Calculated properties

We ran DFT-r2SCAN on silicon (Si) [Fd3̄m] (pure shear stress on the (111) plane in the [11̄0] direction) and found that its strain perpendicular to the slip plane at a shear strain of 1.4% is 0.0 %, its strain perpendicular to the slip plane at a shear strain of 3.5% is 0.0 %, its strain perpendicular to the slip plane at a shear strain of 7% is 0.1 %, its strain perpendicular to the slip plane at a shear strain of 10.5% is 0.2 %, its strain perpendicular to the slip plane at a shear strain of 14% is 0.3 % and its strain perpendicular to the slip plane at a shear strain of 17.5% is 0.2 %. When C [Fd-3m] (under a constant hydrostatic pressure of 8 GPa, in shear on (111) along [11-2], other stresses relaxed, stress and strain counted from the hydrostatic state) is calculated with DFT-r2SCAN, the strain perpendicular to the slip plane at a shear strain of 21% is 1.5 %, the strain perpendicular to the slip plane at a shear strain of 24.5% is 1.9 %, the strain perpendicular to the slip plane at a shear strain of 28% is 2.4 %, the strain perpendicular to the slip plane at a shear strain of 31.5% is 2.9 %, the strain perpendicular to the slip plane at a shear strain of 32.6% is 3.0 % and the strain perpendicular to the slip plane at a shear strain of 33.2% is 3.0 %.